Ba₃Fe₂ZnO₉ (P-3m1, no. 164), Sr_Ba (site 1 of 2), 1 out of 6 by PBEsol+DMFT → highest long-lived on-site d-electron moment in the paramagnetic (PM) phase 2.990 Bohr magnetons, maximum equal-time d-shell moment 3.246 Bohr magnetons
Li₈PtO₆ (R-3, no. 148), Mn_Li (12-fold site), doped with 12.5% manganese by PBEsol+DMFT → highest long-lived on-site d-electron moment in the paramagnetic (PM) phase 3.893 Bohr magnetons, maximum equal-time d-shell moment 3.976 Bohr magnetons
Co₂Zn₂SnSi (Amm2, no. 38) by PBEsol+DMFT → highest long-lived on-site d-electron moment in the paramagnetic (PM) phase 0.127 Bohr magnetons, maximum equal-time d-shell moment 1.316 Bohr magnetons, mass enhancement m*/m 1.277
NiNb₂S₆ (C2/m, no. 12), V_S× (next to 2 Nb and 1 Ni), cell size N_atoms = 27 by PBEsol+DMFT → highest long-lived on-site d-electron moment in the paramagnetic (PM) phase 0.182 Bohr magnetons, maximum equal-time d-shell moment 1.665 Bohr magnetons